1. solid Sn(PMe3)2Cl4, molecular crystal, space group P21/c, 2 formula units per primitive cell: r²SCAN-D4//rev-vdW-DF2 (remark: the same calculation in rev-vdW-DF2 missed its lab check on differences between like compounds; melting and decomposition are ignored; this method overstates metal-organics' vapor pressures, on average over tenfold; a very soft mode may overstate the entropy and pressure) log10 of the 25 °C saturation vapor pressure in Pa -6.6, log10 of the 200 °C saturation vapor pressure in Pa 2.2, log10 of the 250 °C saturation vapor pressure in Pa 3.7, log10 of the 300 °C saturation vapor pressure in Pa 4.8, sublimation temperature T_sub at a vapour pressure of 1 mmHg 469 K
2. interstitial H in amorphous In-Ga oxide (In:Ga = 1:2), 180-atom sample no. 7: HSE06 (relaxed in HSE06) + transition-state theory with r²SCAN prefactors (remark: a learned potential made the glass; the activation energy is too high, to judge by measurements) effective activation energy of defect diffusion, charge state +1, 100 to 400 °C 1.27 eV, log10 of the diffusion prefactor in cm²/s (charge +1, 100 to 400 °C) -1.9
3. gallium(III) nitride, substitutional Co on the Ga site, charge 0, spin 2, about Cs symmetry, nucleus: Ga with 4 N at 1.94 to 1.95 Å, 3.18 Å from the atom with the most spin, mean of 2 alike, the lower in isotropic coupling's size of 2 such: r²SCAN on HSE06 geometries (remark: the isotropic part lacks core polarization; in a test radical the isotropic part was over 25% off the all-electron value) Fermi contact term for ⁶⁹Ga 0.20 MHz, ⁶⁹Ga anisotropic hyperfine parameter b (A∥ = a + 2b) 0.83 MHz
4. low-density a-InGaZnO₄ (ρ = 5.53 g/cm³), O atom (bonded to 1 In, 1 Ga and 2 Zn; 3.45 Å from the defect) at an O vacancy holding one H (charge -1; as H on metal; the missing O was bonded to 2 In and 1 Ga; nearest metals In at 1.4 Å, In at 2.1 Å, Ga at 2.7 Å, Ga at 3.2 Å and Zn at 3.2 Å): r2SCAN meta-GGA (remark: not checked against measurements; a learned potential made the glass; it may ionize in a larger cell; metals trap two of the electrons, and in HSE06 such forms are almost never as stable as charge +1; without the cell's charged background, about 0.2 eV higher per unit of positive charge; with the core hole its sign may differ) initial-state oxygen 1s core-electron binding energy minus its mean value in the film without defects -0.27 eV, O 1s binding energy shift in the initial-state approximation, relative to the same atom without the defect -0.21 eV